First-principles data

reaction Ru(acac)2(CO)2* + O* → Ru(acac)(CO)2* + CH3C(O)2CHC(CH3)O* on Ru(10-15), acac: acetylacetonate | optB88-vdW//rev-vdW-DF2 (remark: this method puts whole depositions too far uphill) | energy change of the surface reaction, each species adsorbed on its own -1.74 eV
SiF2CH3* dissociation into CH3* and SiF2* on Mo(110) | rev-vdW-DF2 (remark: not checked against measurements) | energy change of the surface reaction, each species adsorbed on its own -0.14 eV